Calculated properties

Pd4SrSbP2 [P4/mmm]; r2SCAN; real relative permittivity (n² − k²) at 633 nm: -3.9; ε2 at 633 nm: 8.4
Zn3MgBa [P4_2/mmc]; r2SCAN; real relative permittivity (n² − k²) at 633 nm: -6.8; ε2 at 633 nm: 19
Ag4BrF3 [Cmmm]; r2SCAN; real relative permittivity (n² − k²) at 633 nm: 5.7; ε2 at 633 nm: 0.26
ZnPt2 [C2/m]; r2SCAN; real relative permittivity (n² − k²) at 633 nm: -1.3; ε2 at 633 nm: 25
Fe4ErB [P6/mmm]; r2SCAN; real relative permittivity (n² − k²) at 633 nm: -3.3; ε2 at 633 nm: 23
Pt3NiY2Si4 [P-4m2]; r2SCAN; real relative permittivity (n² − k²) at 633 nm: -1.7; ε2 at 633 nm: 12
AlGaAgMg2 [P2_1/m]; r2SCAN; real relative permittivity (n² − k²) at 633 nm: 0.47; ε2 at 633 nm: 42
Ti3Mo2Zn [Cmmm]; r2SCAN; real relative permittivity (n² − k²) at 633 nm: 3.8; ε2 at 633 nm: 26
InPd3Hf2 [Cmmm]; r2SCAN; real relative permittivity (n² − k²) at 633 nm: -3.5; ε2 at 633 nm: 12
Al5Rh4Mn [P4/mmm]; r2SCAN; real relative permittivity (n² − k²) at 633 nm: -1.1; ε2 at 633 nm: 15
VRh3 [P63/mmc]; r2SCAN; real relative permittivity (n² − k²) at 633 nm: -1.0; ε2 at 633 nm: 77
IrNb4Ta5 [P4/mmm]; r2SCAN; real relative permittivity (n² − k²) at 633 nm: -10; ε2 at 633 nm: 19
AlNi6La12 [Im-3]; r2SCAN; real relative permittivity (n² − k²) at 633 nm: -6.7; ε2 at 633 nm: 17
InNiPt2 [I4/mmm]; r2SCAN; real relative permittivity (n² − k²) at 633 nm: -2.8; ε2 at 633 nm: 23
TaTi2Se6 [P-31m]; r²SCAN+rVV10; real relative permittivity (n² − k²) at 633 nm: 0.31; ε2 at 633 nm: 8.5
MgHfPdPt [F-43m]; r2SCAN; real relative permittivity (n² − k²) at 633 nm: -6.4; ε2 at 633 nm: 6.3
Y2Pt4SnSi3 [P-4m2]; r2SCAN; real relative permittivity (n² − k²) at 633 nm: 3.9; ε2 at 633 nm: 16
BiPd [P6_3/mmc]; r2SCAN; real relative permittivity (n² − k²) at 633 nm: -15; ε2 at 633 nm: 15
AlCuNiCa [R3m]; r2SCAN; real relative permittivity (n² − k²) at 633 nm: -4.5; ε2 at 633 nm: 9.0
Al2AgV [P4/mmm]; r2SCAN; real relative permittivity (n² − k²) at 633 nm: 2.1; ε2 at 633 nm: 21
LaRh3PtB [P6/mmm]; r2SCAN; real relative permittivity (n² − k²) at 633 nm: 2.5; ε2 at 633 nm: 24
AlNi2Y6 [Immm]; r2SCAN; real relative permittivity (n² − k²) at 633 nm: -4.9; ε2 at 633 nm: 18
Pt2RhTa [Amm2]; r2SCAN; real relative permittivity (n² − k²) at 633 nm: 20; ε2 at 633 nm: 32
YAu2In [P63/mmc]; r2SCAN; real relative permittivity (n² − k²) at 633 nm: 0.53; ε2 at 633 nm: 12
Ag3PtSc4 [P4/mmm]; r2SCAN; real relative permittivity (n² − k²) at 633 nm: -3.2; ε2 at 633 nm: 6.5
NiAgS2 [R-3m]; r2SCAN; real relative permittivity (n² − k²) at 633 nm: 7.8; ε2 at 633 nm: 8.4
La3Mg2Pd4 [C2/m]; r2SCAN; real relative permittivity (n² − k²) at 633 nm: -3.7; ε2 at 633 nm: 12
AsTe [I4/mmm]; r²SCAN+rVV10; real relative permittivity (n² − k²) at 633 nm: -28; ε2 at 633 nm: 14
Pd8InGa2 [C2/m]; r2SCAN; real relative permittivity (n² − k²) at 633 nm: -7.2; ε2 at 633 nm: 17
AuCoLa2 [Amm2]; r2SCAN; real relative permittivity (n² − k²) at 633 nm: -6.7; ε2 at 633 nm: 21
Sr2Pd3 [Cmce]; r2SCAN; real relative permittivity (n² − k²) at 633 nm: 1.7; ε2 at 633 nm: 12
V3CrMn4 [P4/mmm]; r2SCAN; real relative permittivity (n² − k²) at 633 nm: 2.1; ε2 at 633 nm: 19